First-principles data

Q: What does mTASK give for ScIrCoSn in F-43m?
A: The net moment is 0.28 μB per atom.

Q: What does HSEsol give for α-Fe2O3 in R-3c?
A: The net moment is 2.00 μB per atom.
Experiment gives it a saturation moment per atom of 0.002 μB (α (hematite), in a saturating field, along perpendicular to [111], weak ferromagnetic moment of canted antiferromagnet).